{"formula": "B4 magnesium sulfide", "case": "(11-20) surface plane, 14.1 Å slab", "xc": "TASK", "ionization energy [eV]": 6.89}
{"formula": "ZnBr2 (zinc bromide)", "sg": "I-42d", "case": "(110) surface plane, 10.2 Å slab", "xc": "r2SCAN meta-GGA", "ionization energy [eV]": 7.38}
{"formula": "SrO2 (strontium peroxide)", "sg": "C2/c", "case": "(010) surface plane, 5.7 Å slab", "xc": "HSE06 hybrid DFT", "ionization energy [eV]": 3.52}
{"formula": "CdO", "sg": "P63/m", "case": "(0001) surface, 7.4 Å film", "xc": "DFT (PBEsol)", "ionization energy [eV]": 5.90}
{"formula": "CdGaSbTe", "sg": "R3m", "case": "(11-20) surface plane, 4.4 Å slab", "xc": "HSE12s", "ionization energy [eV]": 5.62}
{"formula": "CdZn2Se2Te", "sg": "P3m1", "case": "(11-20) surface plane, 6.3 Å slab", "xc": "HISS+SOC", "ionization energy [eV]": 6.26}
{"formula": "Al3As2Sb", "sg": "P63mc", "case": "(10-10) surface, 7.1 Å film", "xc": "WC", "ionization energy [eV]": 4.86}
{"formula": "BeZnTe2", "sg": "Cm", "case": "(010) surface plane, 8.2 Å slab", "xc": "DFT (PBEsol)", "ionization energy [eV]": 5.26}
{"formula": "SrSeO4", "sg": "I41/a", "case": "(001) surface, 6.1 Å film", "xc": "DFT (PBEsol)", "ionization energy [eV]": 7.18}
{"formula": "InGa4P4Sb", "sg": "Imm2", "case": "(100) surface, 7.9 Å film", "xc": "MS-B86bl", "ionization energy [eV]": 5.10}
{"formula": "Cu2HfSe3", "sg": "C2/m", "case": "(110) surface, 7.5 Å film", "xc": "r2SCAN meta-GGA", "ionization energy [eV]": 5.40}
{"formula": "KZnP", "sg": "P63/mmc", "case": "(11-20) surface plane, 8.1 Å slab", "xc": "HSE06 hybrid DFT", "ionization energy [eV]": 4.17}
{"formula": "CsAuF6 (cesium hexafluoroaurate)", "sg": "R-3m", "case": "(11-20) surface plane, 4.0 Å slab", "xc": "TM", "ionization energy [eV]": 8.52}
{"formula": "AgZn2GaS4", "case": "film with its surfaces parallel to the (100) planes, film thickness ca. 11 Å, Miller indices {110} referred to the underlying tetragonal lattice", "xc": "HSE06 hybrid DFT", "ionization energy [eV]": 6.87}
{"formula": "Tl2ZrF6", "sg": "P-3m1", "case": "(10-10) surface, 5.3 Å film", "xc": "vdW-DF3-opt2", "ionization energy [eV]": 7.64}
{"formula": "Li3SbNi2O6", "sg": "C2/m", "case": "(010) surface plane, 8.9 Å slab", "xc": "r2SCAN+rVV10", "ionization energy [eV]": 5.26}